Computed values

compound; space group; theory; remark; energy of mixing from NbN and NbC in the P63/mmc structure [meV/atom]
Nb2CN; Pnnm; AM05; doubtful: it includes the strain energy of another functional's geometry; -17.32